First-principles data

r²SCAN run on a-InGaZnO4 obtained at a quenching rate of 3 K ps⁻¹, O atom (bonded to 2 Ga and 1 Zn; 3.41 Å from the defect) at an O vacancy holding one H (charge +1; as H on metal; the missing O was bonded to 2 In, 1 Ga and 1 Zn; nearest metals In at 2.1 Å, Zn at 2.2 Å, Ga at 2.2 Å, In at 2.8 Å and Ga at 3.3 Å) (remark: not checked against measurements; a learned potential made the glass; includes a lasting rearrangement of the glass; without the cell's charged background, about 0.2 eV higher per unit of positive charge; with the core hole its sign may differ) finished: initial-state O 1s core-level binding energy shift relative to the O average in the defect-free film = 0.11 eV, O 1s binding energy shift without final-state effects, relative to the same atom in the absence of the defect = -0.04 eV